{"formula": "Cs2LiGdI6", "sg": "R-3m, rhombohedral", "xc": "DFT (PBE)", "cell volume per atom [A^3/atom]": 45.5}
{"formula": "Li2CoBO4", "sg": "I-4, tetragonal", "xc": "r2SCAN+U", "calculated minimum vertical gap between the valence and conduction bands [eV]": 1.99}
{"formula": "GaAl3O6", "sg": "Pc, monoclinic", "xc": "DFT (PBE)", "G [GPa]": 127.7, "Young's modulus E [GPa]": 322}
{"formula": "Li8B2O7", "sg": "P2, monoclinic", "xc": "r2SCAN meta-GGA", "magnetization M [μB per atom]": 0.00}
{"formula": "AuVF7", "sg": "Pm", "xc": "r2SCAN+U", "calculated energy band gap [eV]": 0.33}
{"formula": "MnAsO4", "sg": "P21/c", "xc": "r2SCAN meta-GGA", "magnetization M [μB per atom]": 0.00}
{"formula": "TcN4Cl2", "sg": "C2/m, monoclinic", "xc": "r2SCAN+rVV10", "heat of formation [eV per atom]": -0.34}
{"formula": "Co4MnSe4", "sg": "R3m, rhombohedral", "xc": "r2SCAN meta-GGA", "maximum atomic magnetic moment μ_max [Bohr magnetons]": 4.04, "magnetic polarization J [T]": 0.32, "magnitude of the spin polarisation of the Fermi-level density of states [%]": 100}
{"formula": "calcium fluoroberyllate", "sg": "I4_1/amd, tetragonal", "xc": "HSE06 hybrid DFT", "calculated minimum vertical gap between the valence and conduction bands [eV]": 10.26, "crystallographic density Dx [g/cm³]": 2.84}
{"formula": "LuGaO3", "sg": "P6_3/mmc, hexagonal", "case": "gap: HSE06, wavelength: 589, thickness: 500", "xc": "r2SCAN with independent particles and HSE06's gap", "independent-particle electronic dielectric constant": 3.71}
{"formula": "BaMg3TiN4", "sg": "Cm", "xc": "r2SCAN meta-GGA", "cell volume per atom [A^3/atom]": 13.9}
{"formula": "Sr3Cr2O8", "sg": "C2", "case": "double counting: following, kelvin: 600", "xc": "PBEsol+DMFT at 600 K, paramagnetic", "PM-phase electronic gap within DMFT [eV]": 0.0, "DMFT mass enhancement": 2.2, "DMFT Sommerfeld coefficient per mole of formula units [mJ/(mol K²)]": 80.8, "largest long-time local moment (z component, paramagnetic DMFT) [Bohr magnetons]": 0.9, "largest equal-time local moment along one axis in DMFT [Bohr magnetons]": 1.79}